Task: estimate the r²SCAN result for NiCu2Si (I-4m2).
Answer: volume per atom 11.1 Å3/atom

Q: What does r²SCAN+rVV10 give for LiAl2O2N (Pnnm)?
A: The volume per atom is 10.1 Å3/atom.

Task: estimate the GGA-PBEsol result for GaScO3 (R-3).
Answer: volume per atom 10.6 Å3/atom

Q: What does r²SCAN+rVV10 give for Rh3Mg2Sb2 (R3m)?
A: The volume per atom is 17.1 Å3/atom.

Task: estimate the r²SCAN result for GaZn8Ag12Pd12Sr12 (Pm-3m).
Answer: volume per atom 21.6 Å3/atom

Task: estimate the r²SCAN result for Ni4GeAs (P21/m).
Answer: volume per atom 12.1 Å3/atom

Q: What does HSEsol give for In15BSbAs15 (R3m)?
A: The volume per atom is 26.8 Å3/atom.

Task: estimate the r²SCAN result for LiGdAg2Ir2(SO4)6 (Cc).
Answer: volume per atom 12.4 Å3/atom

Task: estimate the r²SCAN+rVV10 result for AlSiAs4Te3 (P-3).
Answer: volume per atom 28.9 Å3/atom

Task: estimate the r²SCAN result for In3DyO6 (I212121).
Answer: volume per atom 13.6 Å3/atom

Task: estimate the r²SCAN+rVV10 result for SnCd2GeN4 (I-4).
Answer: volume per atom 14.2 Å3/atom

Task: estimate the r²SCAN+rVV10 result for Ga24Th10Cs5 (Pmm2).
Answer: volume per atom 29.4 Å3/atom